According to PBE+D3(BJ), a free-standing 2D crystal of FeOCl-type HfNCl (2 layers) has a directionally averaged hole effective mass (harmonic mean) of 0.366 mₑ.